compound  symmetry  method  formation energy per atom [eV/atom]  lab value
HgCe3O  Pm-3m  r2SCAN+rVV10  -1.42  -
AgCu15P16N32  I-4  r2SCANh  -0.30  -
Sc3Ni2In4  P-6  BEEF-vdW  -0.43  -
Cu2PbTeSe2  Imm2  r2SCAN meta-GGA  -0.21  -
stannic iodide (SnI4)  P2_1/c  r2SCAN+rVV10  -0.40  SnI4 (Pa-3): formation enthalpy -215.3 kJ/mol (298.15 K)
disilver sulfide (Ag2S)  P2_12_12_1  r2SCAN meta-GGA  -0.10  Ag2S (α, orthorhombic, P21/c): formation enthalpy -32.6 kJ/mol (298 K)
Sc3RbTe4  P6_3/mmc  r2SCAN meta-GGA  -1.37  -
Cs2SnN6H12  P-3  r2SCAN+rVV10  -0.40  -
Hg2MgSe3  Cc  r2SCAN+rVV10  -0.62  -
GaCd2AgTe4  I-42m  r2SCAN+rVV10  -0.41  -
Zn7Cd8ZrSi16P32  I-4  r2SCAN meta-GGA  -0.32  -
ZnNi3La2  Fmmm  revTPSS  -0.21  -